Calculated properties

Within hybrid DFT (HSE06), a C dangling bond (backed by three Si) with added F near the interface of nitrided SiO2 on the polar faces of 4H-SiC (1.0 Å into the 4H-SiC from interface 2, the C face, (000-1), of 4H-SiC against nitrided SiO2) (remark: one site in one model) is found to have a net magnetic moment (spin only) in charge state 0 of 0.00 μB, a minimum bond length at the F atom (F–C bond), charge state 0 of 1.427 Å and an intrinsic atomic orbital (IAO) partial charge of F in charge state 0 of -0.31 e.